First-principles data

At the HSE06-D3(BJ)//r2SCAN+rVV10 level, the reaction O-H* + Al(OiPr)3 → O-Al(OiPr)2* + iPrOH (first ligand exchange) on (101)-oriented alpha-cristobalite SiO₂ with a silanol number of 4.9 OH/nm2 (all single silanols) (1.63 nm² surface cell) (remark: not checked against measurements) shows an initial-state adsorption energy ΔE_ads (negative if energetically favourable) of -2.19 eV, a reaction energy with reactants and products at infinite separation of -1.74 eV, a net energy change from isolated reactants to isolated products at the most favorable site examined of -1.92 eV, a ΔE (separated reactants → adsorbed products, before desorption) of -2.70 eV and an energy cost of releasing the product molecule from the surface into the gas phase of 0.96 eV.